Calculated properties

We ran r2SCAN meta-GGA on Cr₂Al₄SiB₂ (Cmmm) and found that its bulk modulus is 127 GPa.
When Lu₇BiMo₄O₂₄ (P2) is calculated with r²SCAN+U, the bulk modulus is 169 GPa.